Simulation summary

formula; space group; system; functional; remark; result
aluminum nitride; P63mc, no. 186; ordered alloy with Ca substituting for 1 of 8 Al atoms, wurtzite structure, neutral Al7CaN8 cell of symmetry Cm, in tension along [0001], other stresses relaxed; PBEsol; "not checked against measurements; the cell distorts with no load, and only one orientation of that was followed; earlier instabilities weren't tested"; "ideal tensile strength (first peak of the true stress) 29.6 GPa; engineering tensile strain at the peak stress 13 %; change in the ideal tensile strength from the pure host's -27.9 %"
gas-phase dissociative ionization e⁻ + ZnMe2(PH3) → ZnMe2 + PH3⁺ + 2 e⁻; -; -; r2SCAN-D4//ωB97X-D3(BJ); not checked against measurements; thermochemical threshold energy at 0 K 9.76 eV
cod adsorbed on Cu(111); -; cod: 1,5-cyclooctadiene; rev-vdW-DF2; -; longest C-C bond length within the adsorbate 1.54 Å
H-passivated Si(111) (initially one H per top-layer Si) with HF added at a coverage of 5.2 nm⁻²; -; recoil ejection of SiF3 from the surface, center-of-mass impulse on SiF3 along the outward normal, with its Si atom 1.13 Å below the highest atom and 1 Si-Si bond to the substrate, cell area 1.15 nm², T = 0 K; r2SCAN+rVV10 on r2SCAN geometries; the same calculation in r2SCAN missed its lab check on differences between elements' cohesive energies; frozen-atom removal energy (to take neutral SiF3 far away with every atom frozen) 3.54 eV